Calculations on the reaction ZnEt2 → C4H9Zn* + H* (by C-H scission; ZnEt2 = diethylzinc) at a full inhibitor layer of aniline (bound by aniline → C6H6N* + ½ H2; 2.6 per nm²) on bare molybdenum(110) (cell footprint 1.54 nm²) with rev-vdW-DF2//r²SCAN+rVV10 (remark: not checked against measurements; the inhibitors move aside, over an unknown barrier) yield an ETS relative to the separated reactants of 1.59 eV, a ΔETS, inhibited minus uninhibited surface, each at its best site of 3.00 eV and a reaction energy to the adsorbed products, relative to the separated reactants of 1.19 eV. Calculations on the reaction [C2F3O2]* + HfCl4 → Cl* + [C2F3O2]HfCl3* at a full inhibitor layer of CF3COOH (bound by CF3COOH + OH* → C2O2F3* + H2O; 4.2 per nm²) on amorphous HfO2 surface with an OH density of 6.7 nm⁻² (cell footprint 1.19 nm²) with rev-vdW-DF2//r²SCAN+rVV10 (remark: not checked against measurements; from a constrained structure, not a true saddle; one patch of a glass that a learned potential made; the constraint may raise the top) yield an ETS relative to the separated reactants of 0.19 eV. With ωB97M-V//r²SCAN+rVV10, we obtain for the reaction O-H* + AlMe2(OiPr) → O-AlMe2* + iPrOH (AlMe2(OiPr) = isopropoxodimethylaluminium) at a full inhibitor layer of (dimethylamino)trimethylsilane (bound by SiMe3(NMe2) + H* → SiC3H9* + C2H7N; 2.7 per nm²), less one molecule per cell, on amorphous Al2O3 surface with an OH density of 7.2 nm⁻² (cell footprint 1.11 nm²) (remark: not checked against measurements; one patch of a glass that a learned potential made; the slab has a lower form) an ETS relative to the separated reactants of -2.37 eV, an activation energy Ea referenced to the adsorbed state of 0.06 eV, a ΔETS, inhibited minus uninhibited surface, each at its best site of -0.04 eV, a reaction energy to the adsorbed products, relative to the separated reactants of -2.44 eV and an overall energy change of reaction from isolated reactants to isolated products of -1.66 eV. Calculations on the reaction O-H* + Ru(tmm)(CO)3 → O-Ru(CO)3(tmm·H)* (Ru(tmm)(CO)3 = tricarbonyl(trimethylenemethane)ruthenium) at a full inhibitor layer of (dimethylamino)trimethylsilane (bound by SiMe3(NMe2) + H* → SiC3H9* + C2H7N; 2.8 per nm²) on amorphous SiO2 with 4.1 OH per nm² (1.45 nm² cell) with ωB97M-V//r²SCAN+rVV10 (remark: not checked against measurements; an unconfirmed saddle; one patch of a glass that a learned potential made; the slab has a lower form) yield an ETS relative to the separated reactants of 2.22 eV, an activation energy Ea referenced to the adsorbed state of 2.81 eV and a ΔETS, inhibited minus uninhibited surface, each at its best site of 2.09 eV.